Computed values

## strontium- and tin-codoped wurtzite AlN, with 4.17% and 4.17% of cation sites occupied, respectively, stress-free, Al₄₄Sr₂Sn₂N₄₈ SQS supercell, one configuration
HSE06 results
static permittivity perpendicular to c (at fixed strain): 8.22
static permittivity along c (at fixed strain): 10.41

## wurtzite ZnO alloyed with Mg at 66.7% of the cation sites, (0001) layer biaxially strained by +1%, one Mg₃₂Zn₁₆O₄₈ quasirandom cell, no configurational averaging
LDA results
remark: not checked against measurements
static permittivity perpendicular to c (at fixed strain): 6.44
static permittivity along c (at fixed strain): 7.99

## wurtzite Ga0.75Sc0.25N with Lu on 2.08% of the cation sites, stress-free, one quasi-random Ga35Sc12LuN48 cell
r2SCAN results
remark: not checked against measurements
static permittivity perpendicular to c (at fixed strain): 10.53
static permittivity along c (at fixed strain): 12.73

## wurtzite GaN alloyed with Lu at 50% of the cation sites, stress-free, Ga₂₄Lu₂₄N₄₈ SQS supercell, one configuration
PBEsol results
remark: not checked against measurements
static permittivity perpendicular to c (at fixed strain): 11.37
static permittivity along c (at fixed strain): 15.15

## wurtzite GaN with Mg on 8.33% of the cation sites and Si on 8.33% of the cation sites, (0001) film at 0% biaxial strain, one quasi-random Ga40Mg4Si4N48 cell
r2SCAN+rVV10 results
remark: not checked against measurements
static permittivity perpendicular to c (at fixed strain): 9.58
static permittivity along c (at fixed strain): 10.59

## magnesium- and silicon-codoped wurtzite AlN, with 8.33% and 8.33% of cation sites occupied, respectively, (0001) layer biaxially strained by 0%, one Al₄₀Mg₄Si₄N₄₈ quasirandom cell, no configurational averaging
PBEsol results
remark: not checked against measurements
static permittivity perpendicular to c (at fixed strain): 8.47
static permittivity along c (at fixed strain): 9.99

## wurtzite Ga₀.₇₅Sc₀.₂₅N alloyed with In at 12.5% of the cation sites, stress-free, Ga₃₀Sc₁₂In₆N₄₈ SQS supercell, one configuration
PBEsol results
remark: not checked against measurements
static permittivity perpendicular to c (at fixed strain): 11.27
static permittivity along c (at fixed strain): 13.53

## wurtzite-phase ZnO in which selenium occupies 4.17% of the anion positions, Zn₄₈O₄₆Se₂ supercell, cell shape and volume relaxed to zero stress
LDA results
remark: not checked against measurements
static permittivity perpendicular to c (at fixed strain): 9.77
static permittivity along c (at fixed strain): 10.79

## magnesium- and titanium-codoped wurtzite Al₀.₇₅Sc₀.₂₅N, with 8.33% and 8.33% of cation sites occupied, respectively, stress-free, Al₂₈Sc₁₂Ti₄Mg₄N₄₈ SQS supercell, one configuration
HSE06 results
static permittivity perpendicular to c (at fixed strain): 9.56
static permittivity along c (at fixed strain): 13.70

## zinc- and zirconium-codoped wurtzite GaN, with 16.7% and 16.7% of cation sites occupied, respectively, (0001) layer biaxially strained by -2%, one Ga₃₂Zn₈Zr₈N₄₈ quasirandom cell, no configurational averaging
PBEsol results
remark: not checked against measurements
static permittivity perpendicular to c (at fixed strain): 11.67
static permittivity along c (at fixed strain): 14.21

## wurtzite Al₀.₈₃Sc₀.₁₇N alloyed with Y at 8.33% of the cation sites, stress-free, Al₃₆Sc₈Y₄N₄₈ SQS supercell, one configuration
HSE06 results
static permittivity perpendicular to c (at fixed strain): 9.11
static permittivity along c (at fixed strain): 12.05

## wurtzite Al₀.₇₅Sc₀.₂₅N alloyed with B at 12.5% of the cation sites, stress-free, Al₃₀Sc₁₂B₆N₄₈ SQS supercell, one configuration
r2SCAN+rVV10 results
static permittivity perpendicular to c (at fixed strain): 10.60
static permittivity along c (at fixed strain): 14.00